Simulation summary

SrFeGa4 (Pmma)
functional: DFT-r2SCAN
electronic density of states near the Fermi level (within about 0.4 eV): 0.401 states/eV per atom
spin polarization near the Fermi level: -34.69 %
maximum site-projected spin moment: 1.923 μ_B

tetragonal Cs$_2$GeClBr$_5$ (#107), Sn$_{Ge}$, 1 in 4
functional: DFT-r2SCAN
lattice parameter a: 7.617 Å
length of lattice vector c: 10.84 Å
doped-site bond distance d$_{avg}$, averaged over the 6 nearest neighbours: 2.601 Å
change in average atomic volume: 0.974 %

monoclinic Ba$_2$Cu$_2$HfS$_5$ (#12)
functional: DFT-HSE06
effective mass of electrons: 0.48 m0

Rb2SbF5 (Cmcm)
functional: DFT-HSE06
calculated E$_{gap}$: 6.05 eV